Simulation summary

When Re on Rh's site at the 1/2⟨110⟩ 60° dislocation in Rh [Fm-3m] (Burgers vector 1/2⟨110⟩, line along ⟨110⟩, glide plane (111), one defect per 8.0 Å of line) is calculated with r2SCAN on PBEsol geometries (remark: this method missed its lab check in other metals), the binding energy to the dislocation (positive = attractive) is 0.16 eV.

We ran ωB97M-V//r2SCAN+rVV10 on tetrakis(dimethylamido)hafnium adsorbed on a full inhibitor layer of acetylacetone (enol) (bound by Hacac + NH2* → C5H7O2* + NH3; 3.4 per nm²), less one molecule per cell, on non-crystalline Si3N4 with 4.3 surface NH2 and 4.3 surface NH per square nanometer (surface cell area 1.16 nm²) (remark: not checked against measurements; one patch of a glass that a learned potential made; the slab has a lower form) and found that its molecular ΔE_ads (negative for binding) is -1.11 eV.

We ran a mean-field microkinetic model on RPBE//rev-vdW-DF2 (worse than guessing on published processes) on thermal ALD of CuAl2 on Al-terminated θ-CuAl2(001) from Cu(P(CH3)3)(acac), then AlH3(N(CH3)3) (doses: 10 Pa for 2 s then 100 Pa for 10 s, with 5 s purges, acac: acetylacetonate) (remark: this model missed its lab check; the precursor already loosens a ligand as it lands; the model has no sink for the precursor's carbon, so any that stays limits growth; saturation is unsure, as dense layers rebuild the surface; the cycles deposit an excess of the co-reactant's metal, with solid Al2O3 favoured; the co-reactant alone keeps depositing its own metal) and found that its net growth per cycle (GPC) of Al at 100 °C is 16000 atoms/nm², its net growth per cycle (GPC) of Cu at 100 °C is 0.0076 atoms/nm², its net growth per cycle (GPC) of Al at 200 °C is 420000 atoms/nm², its net growth per cycle (GPC) of Cu at 200 °C is 0.075 atoms/nm², its net growth per cycle (GPC) of Al at 300 °C is 910000 atoms/nm² and its net growth per cycle (GPC) of Cu at 300 °C is 0.015 atoms/nm².

We ran dielectric-dependent range-separated hybrid r2SCAN on an adatom of S on the S face on free-standing monolayer WSSe (Janus 2H) (remark: a charge is only barely stable) and found that its thermodynamically stable charge state with the Fermi level at mid-gap is 0.00 e, its maximum stable charge state is 1 e and its most negative stable charge state is 0.00 e.

When the reaction AlH2(N(CH3)3)* → AlH2* + N(CH3)3* on Al-terminated Al3Ti(110) is calculated with RPBE//rev-vdW-DF2, the transition-state energy relative to the adsorbed reactant is 0.49 eV.

When the reaction O-H* + (O)2Sn(NMe2)2* → (O)3Sn(NMe2)* + HNMe2 (later ligand exchange; following O-H* + Sn(NMe2)4 → O-Sn(NMe2)3* + HNMe2 and then O-H* + O-Sn(NMe2)3* → (O)2Sn(NMe2)2* + HNMe2; the grafted Sn is bonded to two O of the surface) on amorphous SiO2 with 4.1 OH/nm² (1.45 nm² supercell) is calculated with r2SCAN+rVV10 (remark: one patch of a glass that a learned potential made), the Bader charge of the reacting O atom at the transition state is -1.52 e, the Bader charge of the reacting H atom at the transition state is 0.62 e, the Bader charge of the reacting Sn atom at the transition state is 2.27 e and the Bader charge of the reacting N atom at the transition state is -1.19 e.

We ran ωB97M-V//ωB97X-D3(BJ) on the pre-reaction adduct for gas-phase formation of HCl and Si(OSiH3)3(OCH2CH3) from CH3CH2OH and SiCl(OSiH3)3 (singlet; second reactant: a molecular model of a chloride; surface modeled: silica) (remark: not checked against measurements) and found that its enthalpy at 298 K with respect to the infinitely separated reactants is -30.5 kJ mol⁻¹.

When hydrogen interstitial (H_i) in amorphous In-Zn oxide with In:Zn = 1:1 (q = 0, d(H–Zn) = 1.72, 1.78 Å, d(H–In) = 2.43 Å, nearest H···O = 2.49 Å) is calculated with DFT (r2SCAN) (remark: a learned potential made the glass), the Bader charge of H is -0.31 e.

We ran PBE0-D3(BJ)//ωB97X-D3(BJ) on the gas-phase dissociative electron attachment e⁻ + YI2(OH) → YI(OH) + I⁻ (remark: not checked against measurements) and found that its 0 K thermochemical threshold energy is 0.91 eV.

When K replacing Si in beta-silicon carbide (defect charge +1, spin magnetic moment 2 μB) is calculated with DFT-PBEsol (remark: one k-point may split these falsely by several percent), the on-site force constant of K along the softest direction is 7.1 eV/Å², the on-site IFC of K (intermediate axis) is 8.5 eV/Å² and the K self-force constant along the stiffest principal axis is 10.0 eV/Å².

When the recoil ejection of SiF from the surface of Si(111), with one H on each top Si atom, then modified (H replaced by F: 7.8 per nm²) (kick along the outward normal to the group SiF as a whole, which has 3 Si-Si bonds to the surface and whose Si lies 1.61 Å below the highest atom, 1.15 nm² cell at 0 K) is calculated with r2SCAN+rVV10 on r2SCAN geometries (remark: the same calculation in r2SCAN missed its lab check on differences between elements' cohesive energies), the ΔE for removal of neutral SiF to infinity (all atoms frozen) is 6.26 eV.

When Mo replacing In in cubic ordered In0.75Al0.25As [P-43m] (atomically ordered alloy) is calculated with DD-RSH-CAM (remark: spin-orbit coupling matters here, and is left out; less sure for a partly filled d or f shell), the E(0/+) - E_VBM is 0.80 eV and the E_CBM - E(0/+) is 0.35 eV.

When e⁻ + B2(OH)4 → [B(OH)2]⁻ + B(OH)2 (DEA, gas phase) (parent molecule: tetrahydroxydiboron) is calculated with CCSD(T)//ωB97X-D3(BJ) (remark: not checked against measurements), the 0 K thermochemical threshold energy is 3.83 eV.

When CH3CHCH2 adsorbed on Si-terminated TaSi2(10-12) is calculated with rev-vdW-DF2 (remark: this method missed its lab check), the binding energy to the surface (negative if bound) is -1.02 eV and the E_f (vs. CH4(g), H2(g)) is 1.81 eV.

We ran PBEsol on r2SCAN+rVV10 geometries on the (11-20)-plane 180° domain wall of wz-Zn0.833Mg0.167O (armchair IDB, one randomly generated alloy supercell, N = 240 sites) (remark: not checked against measurements) and found that its domain wall energy density is 183 mJ/m² and its average domain wall migration barrier per unit area for a one-step advance of a flat wall is 123 mJ/m².

When NiSi(111), Ni/Si-terminated: CN* → C* + N* is calculated with rev-vdW-DF2 (remark: this method missed its lab check), the transition-state energy relative to the adsorbed reactant is 1.30 eV.

We ran harmonic transition-state theory on optB88-vdW//rev-vdW-DF2 on the reaction HI* + O* → OH* + I* on Si-terminated NbSi2(10-12) (remark: the same calculation in rev-vdW-DF2 missed its lab check on barriers; the surface itself rearranges) and found that its log10 k_fwd (s⁻¹ per site, unit coverages) at 200 °C is 12.1, its log10 k_fwd (s⁻¹ per site, unit coverages) at 300 °C is 12.1, its log10 k_fwd (s⁻¹ per site, unit coverages) at 400 °C is 12.2 and its base-10 logarithm of the per-site reverse rate constant in s⁻¹ at 300 °C and unit coverages is 5.0.

We ran harmonic transition-state theory on r2SCAN+rVV10//rev-vdW-DF2 on Cl atom transfer from adsorbed AlH(CH3)2Cl to the Al-terminated RuAl(100) surface, leaving AlH(CH3)2* (remark: the same calculation in rev-vdW-DF2 missed its lab check on barriers) and found that its 200 °C forward rate constant, log10(k/s⁻¹) is 10.8, its 300 °C forward rate constant, log10(k/s⁻¹) is 11.2, its 400 °C forward rate constant, log10(k/s⁻¹) is 11.4 and its base-10 logarithm of the per-site reverse rate constant in s⁻¹ at 300 °C and unit coverages is 11.3.

When the gas-phase reaction ScCp2(iPr) → ScCp2 + iPr is calculated with a collision-limit estimate on ωB97M(2)//PBE0-D3(BJ) (remark: not checked against measurements), the log10 k∞ (s⁻¹), upper bound, 200 °C is -5.5, the log10 k∞ (s⁻¹), upper bound, 300 °C is -1.0 and the log10 k∞ (s⁻¹), upper bound, 400 °C is 2.1.

When Ti(CH3NCH2)(N(CH3)2)3 adsorbed on Si-terminated C54-TiSi2(111) is calculated with r2SCAN+rVV10//rev-vdW-DF2 (remark: the same calculation in rev-vdW-DF2 missed its lab check), the formation energy relative to Ti(s), CH4(g), NH3(g) and H2(g) is 5.30 eV.

We ran DFT-PBEsol on NbOI2-structured monolayer NbOCl2 (at +2% strain along the halogen-bridged axis with the other axis held, relaxed from a polar start) (remark: not checked against measurements) and found that its 2D stress along the metal-oxygen chain axis (positive if tensile) is 0.12 N/m and its 2D stress along the halogen-bridged axis (positive if tensile) is 1.30 N/m.

When an O atom (bonded to 2 In and 2 Ga; 2.99 Å from the defect) at an O vacancy (charge 0; the missing O was bonded to 1 In, 1 Ga and 2 Zn; nearest metals Zn at 1.6 Å, Ga at 1.8 Å, Zn at 1.8 Å, In at 2.9 Å and Zn at 3.4 Å) in amorphous In-Ga-Zn oxide (In:Ga:Zn = 2:1:2) is calculated with DFT (r2SCAN) (remark: such values missed their lab check; a learned potential made the glass), the C_Q(¹⁷O) is -1.23 MHz and the ηQ is 0.56.

We ran LDA on r2SCAN+rVV10 geometries on a (0001)-cut slab of B4 (wurtzite, P63mc) AlN with 4 cationic layers and vacuum on both sides (2×2 cell, with 1 × (N³⁻ added on the positive face and N³⁻ taken off on the negative face) per 33 Å² cell) (remark: not checked against measurements; unsure, as the film's gap is nearly or fully closed in r2SCAN+rVV10) and found that its surface energy γ (mean of both faces) is 3.35 J/m^2, its total energy with respect to the bulk wurtzite structure (space group P63mc) is 872.3 meV per cation and its vacuum-level shift on going from the negatively to the positively polarised face is -0.08 eV.

We ran PBE0-D3(BJ) on r2SCAN+rVV10 geometries on the reaction Si-O + H2O → Si-OH + H-O of one molecule with one Si-O bond in phosphosilicate glass with one P to eight Si (modelled as Si32P4O74) (mean over 3 typical bonds) (remark: the same calculation in r2SCAN+rVV10 missed its lab check on reaction energies; the glass is a bond-switching model; at some sites it includes a lasting rearrangement of the glass) and found that its reaction energy relative to the gas-phase molecule and the pristine glass (negative = exothermic) is 0.46 eV.

When an O atom (of a hydroxyl; neighbours Ga at 1.89 Å (which has 4 O), Ga at 1.89 Å (4 O); H at 1.048 Å; 1.05 Å from the defect) at interstitial H (charge +1; as a hydroxyl; nearest metals Ga at 2.2 Å, Ga at 2.3 Å, Ga at 2.6 Å, Ga at 2.8 Å and Ga at 3.4 Å) in amorphous Ga-Zn mixed oxide with a molar Ga-to-Zn ratio of 2:1 is calculated with DFT (r2SCAN) (remark: not checked against measurements; a learned potential made the glass; without the cell's charged background, about 0.2 eV higher per unit of positive charge; with the core hole its sign may differ), the O 1s BE shift (initial state only) vs. mean O BE of the defect-free film is 0.47 eV and the defect-induced initial-state shift in the O 1s binding energy of the same atom is 1.02 eV.

We ran DFT (r2SCAN) on GaN in the NaCl (B1) structure containing 8.33% calcium and 8.33% titanium on the metal sites (zero pressure, one Ga40Ca4Ti4N48 SQS) (remark: the same calculation in r2SCAN+rVV10 missed its lab check) and found that its relative energy with respect to the wurtzite phase is 667.7 meV per formula unit.

We ran r2SCAN-D4//ωB97X-D3(BJ) on gaseous TaI4 (name: tantalum tetraiodide) (remark: not checked against measurements) and found that its vertical IP is 6.53 eV, its adiabatic IP is 6.55 eV and its adiabatic EA is 2.37 eV.

When W on free-standing 1L h-BN with a V_B whose 3 under-coordinated rim atoms are replaced by O (activated state for permeation through the membrane) is calculated with r2SCAN+rVV10 (remark: the top is a crossing of two electronic states), the shortest W-N distance is 2.30 Å and the energy required to deform the sheet is 8.20 eV.

We ran LAK ΔSCF on r2SCAN geometries on an O atom (neighbours Zn at 1.92 Å (which has 4 O), In at 2.12 Å (6 O), In at 2.17 Å (6 O); 2.61 Å from the defect) at interstitial H (charge -1; as H on metal; nearest metals Zn at 1.7 Å, In at 1.7 Å, Zn at 2.5 Å, In at 3.1 Å and In at 3.3 Å) in a-InGaZnO (In:Ga:Zn = 5:1:3) (remark: not checked against measurements; a learned potential made the glass; usually not the lowest form at this charge; without the cell's charged background, about 0.2 eV higher per unit of positive charge) and found that its O 1s core-level shift (CLS) from the mean O binding energy in the pristine film is -0.94 eV.

When the gas-phase dissociative electron attachment e⁻ + TiCl(OEt) → TiCl⁻ + OEt is calculated with ωB97M-V//ωB97X-D3(BJ) (remark: not checked against measurements; a structure keeps a stray imaginary mode), the 0 K thermochemical threshold energy is 3.56 eV.

We ran ωB97M-V//ωB97X-D3(BJ) on the gas-phase dissociative electron attachment e⁻ + HfCl2(OMe) → HfCl(OMe) + Cl⁻ (remark: not checked against measurements; the spin-orbit correction may lower a closed shell slightly too much) and found that its 0 K thermochemical threshold energy is 1.44 eV.

We ran HSE06 (relaxed in HSE06) on one added water molecule (whole or as two hydroxyls) in amorphous Ga-Zn oxide (Ga:Zn = 1:2) (at a site beside a void where it rests at charge 0 as two hydroxyls, with O bonded to Ga at 1.90 Å, Zn at 2.02 Å, Zn at 2.43 Å, and O bonded to Zn at 1.96 Å, Zn at 1.97 Å, Fermi level at the conduction band minimum, against water vapour) (remark: a learned potential made the glass; not checked against measurements, and a related check on crystals missed; without dispersion; one site in one model) and found that its E_f (q = 0) is -0.53 eV.